Task: estimate the r²SCAN + harmonic transition-state theory result for an O vacancy near the interface of Al-doped HfO2/SiO2 on Si(001) (0.8 Å into the amorphous SiO2 from interface 2, the first interface of SiO2 with HfO2, total charge 0, reaction: Si-Si + a free H atom → Si• + H-Si, or a bridge of H) (remark: one path at one site in one model; may include a change elsewhere in the stack; only H's modes are counted; no tunnelling; not checked against measurements).
Answer: kinetic isotope effect on the reverse rate, hydrogen over deuterium (at 125 °C) 4.0 and kinetic isotope effect on the reverse rate, hydrogen over deuterium (at 400 °C) 2.2